First-principles data

amorphous In-Ga-Zn oxide (In:Ga:Zn = 2:2:1), O atom (bonded to 2 Ga and 1 Zn; 2.87 Å from the defect) at interstitial H (charge -1; as H on metal; nearest metals Ga at 1.6 Å, In at 2.5 Å, Zn at 3.3 Å, Zn at 3.3 Å and In at 3.3 Å) by HSE06 on r2SCAN geometries (remark: such values missed their lab check; a learned potential made the glass; usually not the lowest form at this charge) → quadrupole coupling C_Q of ¹⁷O -3.74 MHz
gas-phase abstraction Ru(CH3)Cp(CO)2 + H → Ru(CH2)Cp(CO)2 + H2 by ωB97X-D3(BJ) → reaction entropy at 298 K and 1 bar 32.2 J/(mol K), zero-point contribution to the reaction enthalpy -11.0 kJ/mol
H₂ adsorbate on a clean NiAl(110) substrate, coverage 1.08 per nm², intact by rev-vdW-DF2 (remark: the same calculation in r2SCAN+rVV10 missed its lab check) → adsorption energy (negative if bound) 0.05 eV
gas-phase ion-pair dissociation e⁻ + PHF → PH⁺ + F⁻ + e⁻ by r2SCAN-D4//ωB97X-D3(BJ) (remark: not checked against measurements) → thermochemical threshold energy at 0 K 11.78 eV
reaction Al(C2H5)2(acac)* → Al(C2H5)(acac)* + C2H5* on Al-terminated RuAl(100), acac: acetylacetonate by rev-vdW-DF2 (remark: this method puts whole depositions too far uphill) → reaction energy (each species adsorbed separately) -0.11 eV
α-quartz silica (P3₂21), Cu_Si defect, charge 0, spin 3/2, about C2 symmetry, nucleus: O with 2 Si at 1.61 Å, 4.25 Å from the atom with the most spin, mean of 2 alike by DD-PBE0 on HSE06 geometries → isotropic ¹⁷O hyperfine coupling a -2.83 MHz, axial ¹⁷O hyperfine coupling b (A∥ = a + 2b) -0.85 MHz, quadrupole coupling eQVzz/h of ¹⁷O -5.48 MHz, net spin on the atom (in its Voronoi cell) 0.013 electrons
low-k organosilicate glass (SiCOH) with a 1:1 CH3:Si ratio (Si₂₂C₂₂O₃₃H₆₆ supercell), one HCl molecule, at one cell's lowest site, centred 2.7 Å from the nearest atom of the undisturbed glass, closest contact H to O 1.80 Å, at rest by r2SCAN+rVV10 (remark: the glass is a bond-switching model) → Bader charge of the molecule -0.03 e, bond length in the molecule 1.311 Å, largest displacement of an atom of the glass 0.24 Å, strain energy of the glass 0.04 eV
amorphous 2:1:2 indium-gallium-zinc oxide, O atom (bonded to 3 Zn; 2.51 Å from the defect) at interstitial H (charge -1; as H on metal; nearest metals Zn at 1.5 Å, Zn at 1.9 Å, Zn at 2.3 Å, In at 2.7 Å and Zn at 3.3 Å) by DFT-r2SCAN (remark: such values missed their lab check; a learned potential made the glass; usually not the lowest form at this charge; includes a lasting rearrangement of the glass) → quadrupole coupling C_Q of ¹⁷O 3.63 MHz, field-gradient asymmetry η 0.85
layered hexagonal (held flat) GaN with Ca on 33.3% of the cation sites and Ta on 16.7% of the cation sites, stress-free, one quasi-random Ga24Ca16Ta8N48 cell by DFT-PBEsol (remark: not checked against measurements) → energy relative to the wurtzite phase 92.9 meV per formula unit
the gas-phase ion-pair formation e⁻ + AlMe2(SiMe3) → AlMe(SiMe3)⁺ + CH3⁻ + e⁻ by PBE0-D3(BJ)//ωB97X-D3(BJ) (remark: not checked against measurements) → thermochemical threshold energy at 0 K 9.04 eV
non-crystalline Al₂O₃ with 7.2 surface OH groups per square nanometer, reaction C2H3O2* + H2 → AcOH + H* at a full inhibitor layer of acetic acid (bound by AcOH + OH* → C2H3O2* + H2O; 5.4 per nm²), 1.11 nm² cell, gas at 10 Pa by transition-state theory on ωB97M-V//r2SCAN+rVV10 (remark: r2SCAN+rVV10 missed its lab check on layers' densities and losses; one patch of a glass that a learned potential made; the loss may only thin the layer; the reference surface relaxed to a lower form; the slab has a lower form) → log10 of the net rate per site in s⁻¹, ignoring competing reactions (150 °C) -16.0, log10 of the net rate per site in s⁻¹, ignoring competing reactions (250 °C) -12.1, log10 of the net rate per site in s⁻¹, ignoring competing reactions (350 °C) -9.8, log10 of the net rate per site in s⁻¹, ignoring competing reactions (450 °C) -8.1
aqueous cleavage of the Si-O bond of Si(OH)2-O in the ring Si(OH)2O(SiH2O)4 (a cluster model of SiO2) by H3PO4, 3 further explicit waters, etchant at 1 mol/L, associative path by r2SCAN-D4/SMD//B3LYP-D4 (remark: this method missed its lab check; in ωB97M-V/SMD it lies below a neighboring minimum, so is no barrier from that side) → Gibbs energy of the first transition state relative to the separated reactants (Si-O forms, 25 °C) 43.9 kJ/mol
H2 adsorbed on Mo(110) precovered with 8.9 Cl per nm², 1.12 nm² cell by r2SCAN+rVV10//rev-vdW-DF2 (remark: the same calculation in rev-vdW-DF2 missed its lab check on clean surfaces) → adsorption energy (negative if bound) -0.05 eV
dissociative electron attachment to gas-phase InF₂I yielding I⁻ and InF₂ by CCSD(T)//ωB97X-D3(BJ) (remark: not checked against measurements) → thermochemical threshold energy at 0 K -0.35 eV
Al6Re (Cmcm) by RPBE (remark: not checked against measurements) → electron-phonon coupling constant λ 0.422, transport electron-phonon coupling constant λ_tr (along a) 0.411, transport electron-phonon coupling constant λ_tr (along b) 0.430, transport electron-phonon coupling constant λ_tr (along c) 0.475, logarithmic average phonon energy ω_log 18.8 meV
aqueous [TaF4(OH)(H2O)], octahedral, singlet by ωB97M-V/SMD//B3LYP-D4 with no outer waters → intrinsic atomic orbital charge on Ta 2.17 e, mean intrinsic atomic orbital charge per F ligand -0.54 e, intrinsic atomic orbital charge on the hydroxide ligand -0.23 e, intrinsic atomic orbital charge on the water ligand 0.21 e, intrinsic atomic orbital charge on the most positive H 0.454 e
amorphous 3:1:1 indium-gallium-zinc oxide, O atom (bonded to 3 In and 1 Ga; 3.35 Å from the defect) at an O vacancy (charge 0; the missing O was bonded to 2 In and 1 Zn; nearest metals In at 1.7 Å, Zn at 1.8 Å, In at 1.9 Å, In at 3.3 Å and Zn at 3.3 Å) by DFT-r2SCAN (remark: not checked against measurements; a learned potential made the glass; it may ionize in a larger cell; includes a lasting rearrangement of the glass; with the core hole its sign may differ) → initial-state O 1s binding-energy shift (relative to its element's mean in the defect-free film) -0.11 eV, initial-state O 1s binding-energy shift (relative to the same atom without the defect) 0.04 eV
an extra Cu atom in amorphous Zn2SiO4, charge +1, mean over cells by DD-PBE0 on r2SCAN geometries (remark: not checked against measurements; a learned potential made the glass) → barrier to migrate 10 Å from its lowest site 1.37 eV
bare C54-TiSi2(001), surface Ti atom (bonded to 8 Si, and to S of the adsorbate; level with the adsorbate-free surface's top heavy atom) beside intact adsorbed thiophene, coverage 0.64 per nm² by PBEsol ΔSCF on r2SCAN+rVV10 geometries (remark: its lab check passed, but had no case like this; the thin slab distorts; the surface is metastable, as it has a lower form) → core-level Ti 2p3/2 binding-energy shift (relative to the substrate's own line) 0.47 eV
an isolated pair of neutral Nb and Ag atoms, lowest electronic state found, relative to the separate atoms by scalar-relativistic CCSD(T) (remark: not checked against measurements) → interaction energy (0.45 Å apart) 3811.1 eV, interaction energy (0.5 Å apart) 2787.5 eV, interaction energy (0.6 Å apart) 1597.4 eV, interaction energy (0.7 Å apart) 947.9 eV, interaction energy (0.8 Å apart) 557.0 eV, interaction energy (0.9 Å apart) 331.6 eV
gas-phase reaction Si(NHEt)(NMe2)3 → SiH(NMe2)3 + HN=CHMe by transition-state theory on r2SCAN-D4//PBE0-D3(BJ) (remark: not checked against measurements) → log10 of the high-pressure rate constant in s⁻¹ (200 °C) -20.5, log10 of the high-pressure rate constant in s⁻¹ (300 °C) -14.6, log10 of the high-pressure rate constant in s⁻¹ (400 °C) -10.5
amorphous indium zinc oxide with an atomic In:Zn ratio of 5:1, O atom (of a hydroxyl; neighbours Zn at 2.06 Å (which has 4 O), In at 2.23 Å (6 O), In at 2.28 Å (5 O); H at 0.982 Å; 0.98 Å from the defect) at interstitial H (charge +1; as a hydroxyl; nearest metals In at 2.4 Å, Zn at 2.5 Å, In at 2.6 Å, Zn at 2.9 Å and In at 3.2 Å) by LAK ΔSCF on r2SCAN geometries (remark: a learned potential made the glass; without the cell's charged background, about 0.2 eV higher per unit of positive charge) → core-level O 1s binding-energy shift (relative to its element's mean in the defect-free film) 1.94 eV
amorphous 1:3:6 indium-gallium-zinc oxide, O atom (bonded to 2 Ga; 3.89 Å from the defect) at an O vacancy (charge +2; the missing O was bonded to 1 Ga and 2 Zn; nearest metals Ga at 1.8 Å, Zn at 2.6 Å, Zn at 3.0 Å, Zn at 3.3 Å and Zn at 3.5 Å) by DFT-r2SCAN (remark: such values missed their lab check; a learned potential made the glass; includes a lasting rearrangement of the glass) → quadrupole coupling C_Q of ¹⁷O -5.22 MHz, field-gradient asymmetry η 0.80
polar o-ZrO₂ with 6.25% of the cations replaced by Te, stress-free, one quasi-random Zr30Te2O64 cell, uniform polarization reversal with the polar and spacer layers swapping roles by r2SCAN+rVV10 (remark: not checked against measurements) → energy of the reversed state relative to the start, with the dopants left in place 0.0 meV per formula unit, spontaneous polarization (half the charge switched along c) 49.5 μC/cm²